Computed values

Task: estimate the GGA-PBEsol result for diffusion of the pair of substitutional Ge and a vacancy on Al sites along the Σ5 (310)[001] symmetric tilt grain boundary in L12 Al3Sc (remark: not checked against measurements).
Answer: energy change on moving the defect from bulk Al3Sc to the boundary (negative if energetically favourable) -1.55 eV